Crystal, Symmetry, System, Method, Remark, Result
triclinic CaPdZn11, P-1, "Zn-site Ag (AgZn) (next to 1 Ca, 1 Pd and 12 Zn), 1 of 22 replaced", r2SCAN meta-GGA, -, lattice constant a 5.110 Å; lattice constant b 6.741 Å; lattice constant c 6.818 Å; mean distance from the doped site to its 14 nearest neighbours 2.908 Å; change in volume per atom 0.634 %
orthorhombic MnPt2Zn8, Immm, -, r2SCAN meta-GGA, not the ground state, lattice constant a 4.272 Å; lattice constant b 7.119 Å; lattice constant c 10.53 Å; density 10.05 g/cm³; mean distance to the nearest neighbour 2.602 Å; shortest distance between two atoms 2.587 Å
Ta2Si, I4/mcm, "Cd substituting for Ta, 1 in 16", r2SCAN meta-GGA, -, lattice constant a 6.195 Å; lattice constant c 5.040 Å; mean distance from the doped site to its 15 nearest neighbours 3.044 Å; change in volume per atom 0.668 %
Cr2AlC MAX phase, P63/mmc, "Re substituting for Al, 1 in 8", r2SCAN meta-GGA, doubtful, lattice constant a 2.838 Å; lattice constant c 12.83 Å; mean distance from the doped site to its 12 nearest neighbours 2.753 Å; change in volume per atom 2.736 %